Compound & Space group & Case & Functional & Remark & Mean defect scattering rate of 2 THz phonons [ns⁻¹] & Mean defect scattering rate of 3 THz phonons [ns⁻¹] & Mean defect scattering rate of 4 THz phonons [ns⁻¹] & Mean defect scattering rate of 6 THz phonons [ns⁻¹] & Mean defect scattering rate of 8 THz phonons [ns⁻¹] & Mean defect scattering rate of 12 THz phonons [ns⁻¹] \\
\hline
4H-SiC & P63mc & interstitial Al, 4H polytype, charge +3, no free-carrier scattering, 1e20 defects/cm³ & PBEsol (partly with r2SCAN force constants) + T-matrix and Boltzmann transport & the same calculation in r2SCAN missed its lab check on dopants that give free carriers; the defect's scattering is probably a little low & 0.14 & 0.77 & 2.8 & 26 & 160 & 210 \\